{"formula": "Li5NiN2", "sg": "P2/m", "xc": "DFT-r2SCAN", "computed band gap [eV]": 0.00}
{"formula": "Mg4Pt4Ga", "sg": "I4/mmm", "xc": "DFT-PBE", "computed band gap [eV]": 0.00}
{"formula": "AgAuO2", "sg": "C2/m", "xc": "DFT-HSE06", "computed band gap [eV]": 1.54}
{"formula": "BaSi (barium monosilicide)", "sg": "Cmcm", "xc": "r²SCAN+rVV10", "computed band gap [eV]": 0.00}
{"formula": "BiAlCl6", "sg": "P-31c", "xc": "DFT-HSE06", "computed band gap [eV]": 4.56}
{"formula": "TbPO4 (terbium(III) phosphate)", "sg": "Cmcm", "xc": "DFT-r2SCAN", "remark": "4f levels left out", "computed band gap [eV]": 6.61}
{"formula": "ScPSO7", "sg": "P1", "xc": "DFT-HSE06", "computed band gap [eV]": 6.67}
{"formula": "Li2MgZrS4", "sg": "C2/m", "xc": "DD-r²SCANH with spin-orbit coupling", "computed band gap [eV]": 2.56}